Calculated properties

[optB88-vdW//rev-vdW-DF2] the reaction HI* → H* + I* on Ru(0001) precovered with 1.3 PhEt per nm², 1.59 nm² cell, PhEt: ethylbenzene (remark: the same calculation in rev-vdW-DF2 missed its lab check on clean surfaces' barriers; any barrier to entering the layer is left out): transition-state energy referenced to the vapor-phase reactant = -0.57 eV
[r2SCAN+rVV10//rev-vdW-DF2] the reaction Mo(CH2CHCH2)Cp(CO)2* → MoCp(CO)2* + CH2CHCH2* on Mo(321) precovered with 1.8 (Cp) per nm², 1.67 nm² cell (remark: the same calculation in rev-vdW-DF2 missed its lab check on clean surfaces' barriers; the barrier may be far too high, as the path may not begin at the reactant's lowest pose; DFT didn't follow the whole path): transition-state energy referenced to the vapor-phase reactant = -4.96 eV
[optB88-vdW//rev-vdW-DF2] reaction Ir(C2H4)2(Cp)* → Ir(cyclo[CCHCHCHCH])(C2H4)2* + H* on Ir(211) precovered with 1.6 (Cp) per nm², surface cell area 1.82 nm² (remark: the same calculation in rev-vdW-DF2 missed its lab check on clean surfaces' barriers): transition-state energy referenced to the vapor-phase reactant = -2.17 eV, transition-state energy relative to that on the clean surface, both referenced to the gas phase = 1.33 eV
[r2SCAN+rVV10//rev-vdW-DF2] the reaction CH3OH* → CH3O* + H* on Rh(111) precovered with 1.9 (Cp) per nm², 1.57 nm² cell (remark: the same calculation in rev-vdW-DF2 missed its lab check on clean surfaces' barriers; any barrier to entering the layer is left out; the slab's lower magnetic state isn't used): transition-state energy referenced to the vapor-phase reactant = 0.00 eV